reaction Ru(Me-amd)(CO)2* → Ru(Me-amd)(CO)* + CO* on Ru(10-11), Me-amd: N,N'-dimethylacetamidinate / harmonic transition-state theory on optB88-vdW//rev-vdW-DF2 (remark: the same calculation in rev-vdW-DF2 missed its lab check on barriers; close to its periodic image, so may depend on the cell's size) / log10 of the backward rate constant in s⁻¹ (300 °C, per site at unit coverages): 9.5